crystal & space group & system & theory & remark & result \\
\hline
PtAu$_{5}$Ag$_{4}$(110) & P4/mmm & film thickness 8.1 Å & N12 & doubtful: it includes the strain energy of another functional's geometry & specific surface energy 1.11 J m-2 \\
SnGe6Se3Te4 & Cm & neutral Te vacancy (site 1 of 4), 42-atom cell, from the pure elements & HSE06 & doubtful: it includes the strain energy of another functional's geometry & E$_{form}$ 2.36 eV \\
FeCo5Al6 & Cmmm & (010) surface, 18.0 Å film & LDA & - & density of states N(E) averaged over approximately E$_{F}$ ± 0.2 eV 0.610 states/eV per atom \\
SnSSe & P6$_{3}$mc & atomically thin sheet, layer count 1 & rev-vdW-DF2 & doubtful & E$_{vac}$ − E$_{VBM}$ 6.49 eV \\
MgScZn$_{3}$(001) & Cmcm & film thickness 8.7 Å & r²SCAN & - & work function φ 4.26 eV \\
Pd$_{2}$Au$_{8}$Al & P-1 & neutral palladium-site vacancy, 33-atom cell, μ$_{i}$ = μ$_{i}$(pure element) & r²SCAN & - & E$_{form}$ 0.86 eV \\
Mg$_{13}$Ag$_{2}$ & P-1 & - & mBEEF & - & density of states N(E) averaged over approximately E$_{F}$ ± 0.4 eV 0.334 states/eV per atom \\
Hf2CuAgGe4 & P-4m2 & - & AM05 & - & density of states N(E) averaged over approximately E$_{F}$ ± 0.4 eV 0.367 states/eV per atom \\
TiPd5Si & P4/mmm & neutral Pd interstitial, 28-atom cell & r²SCAN & - & displacement d$_{max}$ of the most displaced host atom 0.171 Å \\
Hf$_{6}$MnZn$_{5}$(001) & Immm & film thickness 6.8 Å & HSE06 & - & density of states N(E) averaged over approximately E$_{F}$ ± 0.2 eV 0.839 states/eV per atom \\
Ta$_{5}$W$_{4}$Al & P4/mmm & - & optB88-vdW & - & calculated band-gap energy 0.00 eV \\
Nb14VPt & P4/mmm & neutral Nb vacancy (site 4 of 5), 32-atom cell, from the pure elements & HSE06 & doubtful: it includes the strain energy of another functional's geometry & E$_{form}$ 3.41 eV \\